Simulation summary

LAK on r2SCAN geometries run on indium gallium oxide (amorphous, 3 In per 1 Ga), Ga atom (bonded to 4 O; 3.53 Å from the defect) at interstitial H (charge +1; as a hydroxyl; nearest metals Ga at 2.2 Å, In at 2.6 Å, In at 2.6 Å, In at 2.7 Å and In at 2.7 Å) (remark: such values missed their lab check; a learned potential made the glass; the sign means little, as η is near 1) finished: ⁷¹Ga QCC (C_Q) = -8.8 MHz
B2GP-PLYP-D3(BJ)//ωB97X-D3(BJ) run on gas-phase dissociative ionization e⁻ + ZrF3(NMe2) → ZrF3 + NMe2⁺ (rearranged) + 2 e⁻ (remark: not checked against measurements) finished: thermochemical threshold at 0 K = 9.69 eV
ωB97M-V/C-PCM//B3LYP-D4 run on the aqueous oxidation of the Si-Si bond of Si(SiH3)3-SiH3 (a cluster model of silicon) by peracetic acid with HF, 3 further explicit waters, etchant at 1 mol/L, its parts already together, multistep oxidation (remark: this method missed its lab check) finished: Gibbs free energy of the reactant complex relative to the separated reactants at 25 °C = 32.5 kJ mol⁻¹, G_rel of the Si–O bond-forming, H-transfer transition state TS1 (25 °C, zero at separated reactants) = 127.7 kJ mol⁻¹, free energy ΔG_int at 25 °C of the reaction intermediate prior to bond scission relative to the free reactants = 106.1 kJ mol⁻¹, G(TS2) − G(separated reactants) for Si–O bond making, Si–Si and O–O bond breaking and H transfer at 25 °C = 120.5 kJ mol⁻¹, ΔG of the product complex vs. separated reactants (25 °C) = -442.2 kJ mol⁻¹
HSE06 (partly with r2SCAN force constants) + T-matrix and Boltzmann transport run on ZnInGaO4 (R3m, No. 160), Pb replacing Zn, ordered model, charge +2, no free-carrier scattering, 1e20 defects/cm³, averaged over directions (remark: the same calculation in r2SCAN missed its lab check on dopants that give free carriers; the defect's scattering is probably a little low; the real, disordered material conducts heat much less well) finished: lattice thermal conductivity at room temperature with defect scattering from force-constant changes only = 21.7 W/(m·K)
r2SCAN+rVV10//rev-vdW-DF2 run on the reaction HCOOH* → HCOO* + H* on Ru(10-15) precovered with 2.4 Me-amd per nm², 1.69 nm² cell, Me-amd: N,N'-dimethylacetamidinate (remark: the same calculation in rev-vdW-DF2 missed its lab check on clean surfaces' barriers; any barrier to entering the layer is left out) finished: TS energy vs. gas-phase reactant = -0.70 eV
r2SCAN with semicore states run on amorphous mixed oxide of indium, gallium and zinc in the atomic proportions 2:3:1, O atom (bonded to 2 In, 1 Ga and 1 Zn at 1.91 to 2.26 Å), defect-free, quenched sample 5 (remark: such values missed their lab check; a learned potential made the glass) finished: ¹⁷O quadrupole coupling constant (C_Q) = -2.63 MHz
optB88-vdW run on BN (P63/mmc, No. 194), layered hexagonal structure, in tension along [10-10], other stresses relaxed (remark: not checked against measurements) finished: engineering strain corresponding to the ideal tensile strength = 17.5 %
DFT (r2SCAN) run on substitutional carbon (C_O) with additional fluorine near the a-HfO2/a-In2O3 heterointerface, 2.3 Å into the amorphous In2O3 from interface 1 (remark: one site in one model; includes a wider rearrangement of the stack; a lower state of another sort isn't counted; an unsure charge correction; not checked against measurements) finished: energy to release F to an interstitial site 5.8 Å into amorphous In2O3, Fermi level at the VBM of amorphous In2O3 = 0.82 eV, fluorine binding energy with respect to interstitial F 5.8 Å into amorphous In2O3 (positive = bound), Fermi level in the middle of the amorphous In2O3 band gap = 0.82 eV, E_bind (> 0 if bound) relative to interstitial F 5.8 Å into amorphous In2O3, E_F at CBM (a-In2O3) = 0.82 eV
RPBE//rev-vdW-DF2 run on the reaction Ni(CH3NC(CH3)NCH2)* → Ni* + CH3NC(CH3)NCH2* on Ni/Si-terminated NiSi(010) (axes b < a < c) (remark: this method puts whole depositions too far uphill) finished: ΔE of reaction with adsorbates at infinite separation = 0.06 eV
r2SCAN+rVV10 run on ZnF2(110), reaction Zn* + THF(g) → Zn(THF)* at a top Zn atom (originally bonded to 5 F), 1.65 nm² cell (remark: not checked against measurements) finished: ΔE_rxn for the ligand-uptake step = -1.53 eV
r2SCAN on r2SCAN+rVV10 geometries run on bare, unpassivated (10-10) GaN, O atom (bonded to C; O-C 1.14 Å; one of 2 alike) of intact adsorbed W(CO)6, coverage 1.01 per nm² (remark: at best metastable, as a reacted form is lower; less sure, as electrons probably drifted into a level that the hole pulls down) finished: Bader charge on core-ionised O, counting the hole's positive charge = -0.67 e, screening electrons gained by the adsorbate with the core hole (Bader count, which overstates charge transfer) = 0.30
LAK on r2SCAN geometries run on amorphous mixed oxide of indium, gallium and zinc in the atomic proportions 4:1:1, O atom (bonded to 4 In; 3.19 Å from the defect) at interstitial H (charge +1; as a hydroxyl; nearest metals In at 2.5 Å, Zn at 2.5 Å, In at 2.6 Å, In at 2.8 Å and In at 3.0 Å) (remark: such values missed their lab check; a learned potential made the glass; the sign means little, as η is near 1) finished: ¹⁷O quadrupole coupling constant (C_Q) = -1.67 MHz
RPBE on r2SCAN+rVV10 geometries run on a shorted capacitor of wurtzite Al0.67Sc0.33N (0001) between Mo(110) electrodes, 8 cation planes thick, ordered alloy with zigzag chains of the rarer cation, bcc Mo strained to fit the film, abrupt single-domain model, with Ru in place of the metal of the electrode's first plane at its top interface (remark: not checked against measurements; an electrode reconstructed) finished: Φ_Bn(P↑) − Φ_Bn(P↓), averaged over both interfaces = -0.25 eV, energy difference between polarization states (up minus down) = -0.74 J/m^2
hybrid DFT (HSE06) run on monoclinic Ga2O3, Li replacing Ga, charge -1, spin 1/2, on the Ga site with 4 O at a mean 1.84 Å, about Cs symmetry, nucleus: Ga with 4 O at 1.78 to 1.88 Å, 3.48 Å from the atom with the most spin, mean of 2 alike (remark: the sign means little, as η is near 1) finished: nuclear quadrupole coupling constant (NQCC) of gallium-69 = 23.4 MHz, nuclear quadrupole coupling asymmetry η = 0.95
DFT-PBEsol run on Co (P63/mmc, No. 194), freestanding nanowire (growth direction [0001], diameter 1.34 nm), 54 atoms per repeat finished: broken-bond fraction of the ideal bulk-truncated structure (bulk bonds ≤ 2.92 Å) = 17 %, fraction of atoms with CN < CN_bulk in the ideal bulk-truncated structure = 56 %
ωB97X-D3(BJ) run on gas-phase protolysis ScCp2Cl + HCOOH → Sc(HCOO)CpCl + CpH finished: Sc–C bond distance (reacting bond, first reactant) = 2.44 Å, Mayer bond order (MBO) of the reactive Sc–C bond in the first reactant = 1.82, Hirshfeld charge q_Sc in reactant 1 = 0.44 e, d(H–O) of the reacting bond in the second reactant = 0.97 Å, BO_Mayer(H–O) of the reacting bond in reactant 2 = 0.95
hybrid DFT (HSE06) run on luzonite Ga3AlAs4 (P-43m), C on Ga's site, an ordered alloy (remark: a charge may not be stable; this method missed its lab check on levels) finished: zero-phonon energy for hole capture at a centre of charge 0 = 1.22 eV, E_rel (h⁺ capture at q = 0) = 0.15 eV, mean phonon energy of the q → q + 1 hole-capture transition with q = 0 = 30 meV, lower bound on the HR factor for hole capture at charge 0 = 4.9, classical barrier ΔE_b for non-radiative hole capture in the 0 charge state = 1.95 eV, PL peak position for radiative hole capture by the 0 charge state = 1.07 eV
LAK on r2SCAN geometries run on R3m InGaZnO4 with Ge substituted for 4% of the Zn atoms (4.9×10²⁰ cm⁻³), crystal with Ga and Zn in separate layers, periodic array of neutral dopants, at the undoped r2SCAN lattice, no spin-orbit coupling (remark: the same calculation in HSE06 missed its lab check) finished: increase in the optical gap ΔE_g,opt (undoped host, rigid bands, equal electron density) = 1.119 eV, m*_opt (undoped host, rigid bands, same electron concentration) = 0.417 mₑ, ħω_p (unscreened, undoped host in the RBA, equal electron density) = 1.80 eV
HSE06 ΔSCF on HSE06+D3(BJ) geometries run on a-HfO2 on monolayer MoS2, Mo atom (bonded to 5 S at 2.37 to 2.40 Å; 2.3 Å from the defect's centre; 3.0 Å into the monolayer MoS2 from the other interface) at an S vacancy (charge -2; spin moment 2 μB; 1.5 Å into the monolayer MoS2 from the interface) in a stack (remark: atoms' shifts narrowly missed their lab check; one small model of the interface; the mean of any spin-split line) finished: Mo 3d binding-energy shift relative to the defect-free monolayer MoS2 mean line = -1.47 eV
r2SCAN+rVV10 run on clean Si(001)-(2×1) surface, band of the wag of H bonded to Ge and Si (mixed with the torsion of GeH2 bonded to Ge; one mode per cell) at the reacting site after the step Ge2H6(g) → Ge2H5* + H* (at neighbouring atoms of two dimers in one row (bare Si and bare Ge)), 2.4 nm² cell (remark: the product may have lower forms) finished: relative contribution of the named vibration to the band = 55 %
ωB97X-D3(BJ) run on gas-phase ligand transfer Zr(N(CH3)2)4 + AlH3 -> ZrH(N(CH3)2)3 + AlH2(N(CH3)2) finished: entropy change of the reaction at 298 K and 1 bar = 6.1 J/(mol K), ΔZPVE from reactants to products = 8.4 kJ mol⁻¹
RPBE ΔSCF on r2SCAN+rVV10 geometries run on clean (110) surface of tungsten, F atom (bonded to 2 W of the surface; one of 2 alike) of reacted SF4 (split into S (on W) and 4 × F (on W)), coverage 0.88 per nm² (remark: not checked against measurements; other products may be lower) finished: ΔE_B(F 1s) + Φ(adsorbate-free surface), relative to the average over 4 F bonded to S in gaseous SF4 = -4.57 eV
r2SCAN+rVV10//rev-vdW-DF2 run on the reaction CH3CH2CH3* → CH3CHCH3* + H* on Al/Cu-terminated θ-CuAl2(101) (remark: the same calculation in rev-vdW-DF2 missed its lab check) finished: energy barrier for the surface reaction from the adsorbed initial state = 1.39 eV, TS energy vs. gas-phase reactant = 1.12 eV
dielectric-dependent r2SCAN hybrid on r2SCAN geometries run on Ge (Fd-3m), interstitial Co at the perfect screw dislocation, Burgers vector 1/2⟨110⟩, line along ⟨110⟩, core structure: glide set, reconstructed with a double period, one defect per 16.1 Å of line (remark: the same calculation in r2SCAN missed its lab check in Si; an electronic state is unsure) finished: binding energy to the dislocation, positive if they attract, Fermi level 48% of the way up the gap, charge 0 at the core and +1 in the bulk = 0.61 eV